Simulation summary

Ir(111), with a quarter layer of O in fcc hollows (2×2), surface O atom (bonded to Ir, and to B of the adsorbate; 0.8 Å above the adsorbate-free surface's top heavy atom) beside reacted B2H6 (split into B2H4 (on Ir and O) and 2 × H (on Ir)), coverage 0.98 per nm² by r²SCAN on r²SCAN+rVV10 geometries (remark: other products may be lower) -> ground-state partial charge on O from Bader analysis -1.25 e, Bader charge on O in the core-hole state, including the charge of the hole -0.83 e
wurtzite Al<sub>0.67</sub>Sc<sub>0.33</sub>N alloyed with Ga at 16.7% of the cation sites, (0001) film at +3% biaxial strain, one quasi-random Al24Sc16Ga8N48 cell, uniform polarization reversal through the layered hexagonal structure by LDA (remark: not checked against measurements) -> polarization reversal barrier 70.4 meV per formula unit, E<sub>reversed</sub> − E<sub>initial</sub> (dopants fixed in place) 3.1 meV per formula unit
atomic Cu adsorbed on Al-terminated θ-CuAl2(001) precovered with 8.2 Cl per nm², 1.46 nm² cell by rev-vdW-DF2 (remark: the surface itself rearranges; an adsorbed atom has sunk below the surface) -> net adsorbate charge (Bader partitioning of the electron density) -1.56 e, Δφ on adsorption 0.15 eV, harmonic ν<sub>max</sub> of the adsorbate 203 1/cm
adsorbed SiOC(CH<sub>3</sub>)(CHC(CH<sub>3</sub>)(O)) on Ru(0001) by rev-vdW-DF2 (remark: some starts fell apart, so it may be short-lived) -> minimum adsorbate–surface C–Ru distance 2.17 angstrom, minimum adsorbate–surface O–Ru distance 2.19 angstrom, minimum adsorbate–surface Si–Ru distance 2.31 angstrom, maximum C-C bond length within the adsorbate 1.51 angstrom, longest carbon-oxygen bond length in the adsorbate 1.44 angstrom, d_O–Si of the adsorbed species 1.67 angstrom
gas-phase reaction CuCp2 → CuCp + Cp by a collision-limit estimate on ωB97M(2)//PBE0-D3(BJ) (remark: not checked against measurements) -> log10 of the upper-bound first-order rate constant (s⁻¹) in the high-pressure limit at 200 °C -4.8, log10 of the upper-bound first-order rate constant (s⁻¹) in the high-pressure limit at 300 °C -0.7, log10 of the upper-bound first-order rate constant (s⁻¹) in the high-pressure limit at 400 °C 2.1
WOCl<sub>4</sub> adsorbed on silicon (100)-(2×1) with one OH and one H on every dimer, the OH groups lined up on the same side of the row, coverage 0.85 per nm², intact by rev-vdW-DF2//r²SCAN+rVV10 (remark: not checked against measurements; the gap nearly closes, so it's sensitive to the cell and method) -> adsorption energy E<sub>ads</sub> (negative = exothermic) -1.11 eV
TiSi<sub>2</sub> growth on the Si-terminated (111) surface of C54-phase TiSi<sub>2</sub> by thermal ALD with Ti(N(CH<sub>3</sub>)<sub>2</sub>)4 first and SiH<sub>2</sub>Cl<sub>2</sub> second, doses: 10 Pa for 2 s then 100 Pa for 10 s, with 5 s purges by a mean-field microkinetic model on rev-vdW-DF2 (worse than guessing on published processes) (remark: this model missed its lab check; growth from the precursor alone may be false; the model has no sink for the precursor's carbon, so any that stays limits growth; saturation is unsure, as dense layers rebuild the surface; no growth of TiSi2, with solid SiC favoured; that may be false, as this functional puts deposition too far uphill; the precursor alone deposits more if its residues can form a compound) -> net Si growth per cycle at 300 °C 0.0074 atoms/nm², net Ti growth per cycle at 300 °C 0.00 atoms/nm², net Si growth per cycle at 400 °C 0.030 atoms/nm², net Ti growth per cycle at 400 °C 0.015 atoms/nm²
the gas-phase dissociative electron attachment e⁻ + InMe2(GeH3) → InMe2 + GeH3⁻ by B2GP-PLYP-D3(BJ)//ωB97X-D3(BJ) (remark: not checked against measurements) -> thermodynamic threshold energy at 0 K 1.15 eV
cyclo[CH(SiI<sub>3</sub>)CHCHCHCH]* → cyclo[CH(SiI<sub>2</sub>)CHCHCHCH]* + I* on the Si-terminated (10-12) surface of TaSi<sub>2</sub> by optB88-vdW//rev-vdW-DF2 (remark: not checked against measurements; the surface itself rearranges) -> ΔE<sub>r</sub> (each adsorbed species calculated separately) -1.49 eV
TiN, diffusion of nitrogen-site carbon via nitrogen vacancies, path: the lowest for long-range travel by r2SCAN (remark: not checked against measurements) -> diffusion energy barrier 4.54 eV
RuAl (Pm-3m), in shear on (110) along [001], other stresses relaxed by PBEsol (remark: not checked against measurements; in r2SCAN an instability sets in before the peak) -> engineering shear strain γ at the ideal shear strength 22.8 %
Ge_Te in free-standing monolayer 2H-MoTe<sub>2</sub> by HSE06 (remark: a lower bound, as the guest's own compounds aren't counted; not checked against measurements) -> formation energy of the neutral defect under Mo-rich conditions, with μ_Ge referenced to diamond-structure Ge 1.16 eV, formation energy of the neutral defect under Te-rich conditions, with μ_Ge referenced to diamond-structure Ge 1.66 eV
cubic BAs (F-43m, no. 216), sulfur dopant on an arsenic site, charge +1, no free-carrier scattering, 1e20 defects/cm³ by PBEsol (partly with r²SCAN force constants) + T-matrix and Boltzmann transport (remark: the same calculation in r2SCAN missed its lab check on dopants that give free carriers) -> phonon heat conductivity at a temperature of 200 K 342 W/mK, phonon heat conductivity at a temperature of 400 K 204 W/mK, phonon heat conductivity at a temperature of 600 K 153 W/mK
V_O with added H near the a-HfO<sub>2</sub>/a-InGaZnO<sub>4</sub> interface, 0.0 Å into the amorphous HfO2 from interface 1 by HSE06 (remark: one site in one model; includes a wider rearrangement of the stack; not checked against measurements) -> E<sub>b</sub>(H) at constant q = +1 (vs. free H atom, E<sub>b</sub> > 0 means bound) 4.09 eV
amorphous InGaZnO4 of low density (5.53 g/cm³), Zn atom (bonded to 4 O at 1.87 to 2.12 Å), defect-free, quenched sample 5 by LAK on r²SCAN geometries (remark: such values missed their lab check; a learned potential made the glass) -> ⁶⁷Zn C_Q -24.2 MHz
SiBr(a) → Br(a) + Si(a) dissociation step on the Mo(321) facet by optB88-vdW//rev-vdW-DF2 (remark: the same calculation in rev-vdW-DF2 missed its lab check; the saddle is mainly another motion than the bond's breaking) -> intrinsic activation energy of the surface step, from the adsorbed reactant 0.20 eV
gas-phase dissociative electron attachment e⁻ + BH(NHMe)2 → B(NHMe)2⁻ + H by CCSD(T)//ωB97X-D3(BJ) (remark: not checked against measurements) -> thermodynamic threshold energy at 0 K 4.37 eV
O vacancy near the interface of amorphous Al<sub>2</sub>O<sub>3</sub> on bixbyite In<sub>2</sub>O<sub>3</sub>(001), 7.3 Å into the bixbyite In2O3 from interface 1, total charge 0, reaction: the O vacancy + H2 → 2 H on its cations by r²SCAN + transition-state theory with a kT/h prefactor (remark: one path at one site in one model; an end point may not be fully relaxed; may include a change elsewhere in the stack; not checked against measurements) -> decadic logarithm of the ZPVE-corrected rate constant of the reverse reaction in s⁻¹ at 125 °C -3.3, decadic logarithm of the ZPVE-corrected rate constant of the reverse reaction in s⁻¹ at 400 °C 3.6
sinoite (Si<sub>2</sub>N<sub>2</sub>O), titanium dopant on a silicon site, charge -2, spin 1, about C1 symmetry, nucleus: Ti with 1 O at 1.91 Å and 3 N at 2.05 to 2.08 Å, part of the defect and with the most spin by PBEsol on HSE06 geometries (remark: this charge is never the stable one; the ground state is unsure) -> net unpaired spin inside the atomic Voronoi polyhedron 1.452 electrons
pristine Cu<sub>2</sub>O(111), ordered monolayer of the phosphonic acid C11H23O3P (R-PO(OH)2 → RPO3H* + H*, R = undec-10-enyl, H* on a surface anion), 4.84 molecules per nm², 3 per cell by rev-vdW-DF2 (remark: this kind of calculation missed its lab check; such changes were mostly too negative; a non-stoichiometric surface may be more stable; not every molecule is bonded to the surface; protons moved, so the layer isn't quite the equation's product; includes a rearrangement of the surface) -> surface-dipole contribution to the work function change on coating (vacuum-level step, no band bending) -0.80 eV
the first transition state in the aqueous cleavage of the B-O bond of B(OH)F-OSi(OH)3 (a cluster model of borosilicate glass) by HF, 3 further explicit waters, etchant at 1 mol/L, associative path; at this point: B-F forms and H transfer by B3LYP-D4/C-PCM -> B-O bond distance (bond to the leaving group) 1.388 angstrom, unsigned wavenumber of the imaginary mode 260 1/cm, interatomic distance r(B-F) for the developing bond 2.009 angstrom, angle between the forming bond and the leaving-group bond 98 °
neutral Sr atom interacting with a neutral Y atom in vacuum, lowest electronic state found, head-on collision, by centre-of-mass energy by scalar-relativistic MP2 (remark: not checked against measurements; less sure, as one determinant describes the pair poorly) -> closest-approach distance at 1 eV 2.738 angstrom, closest-approach distance at 3 eV 2.297 angstrom, closest-approach distance at 10 eV 1.844 angstrom
dissociative electron capture by gaseous MoCl<sub>5</sub>(NCO) to give MoCl<sub>4</sub>(NCO) + Cl⁻ by ωB97M-V//ωB97X-D3(BJ) (remark: not checked against measurements; far from the other functionals) -> thermodynamic threshold energy at 0 K -2.57 eV
gaseous CH2FCF2, name: 1,1,2-trifluoroethyl radical by ωB97M-V//ωB97X-D3(BJ) -> C 2p component of the MO emptied upon vertical ionization 56 %, F 2p component of the MO emptied upon vertical ionization 30 %, C 2s component of the MO emptied upon vertical ionization 8 %, portion of the vertically ionised orbital falling outside the shells occupied in the free atoms 6 %, r<sub>rms</sub> (ionized orbital, vertical ionization) 1.3 angstrom